HSE06-D3(BJ)//r2SCAN+rVV10 gives the reaction O-SiH2Me* + H2O → O-SiHMe(OH)* + H2 (co-reactant's ligand exchange; following O-H* + SiH3Me → O-SiH2Me* + H2; the grafted Si is bonded to one O of the surface) on α-cristobalite SiO2(101) with a single-silanol density of 4.9 nm⁻² (1.63 nm² cell) a calculated gap of the thin slab with its surface states (before the step) of 7.32 eV, a highest occupied level of the slab (before the step, relative to vacuum) of -8.61 eV, a lowest unoccupied level of the slab (before the step, relative to vacuum) of -1.29 eV, a calculated gap of the thin slab with its surface states (at the transition state) of 5.96 eV, a calculated gap of the thin slab with its surface states (after the step, with any gaseous product gone) of 7.30 eV and a highest occupied level of the slab (after the step, with any gaseous product gone, relative to vacuum) of -8.54 eV.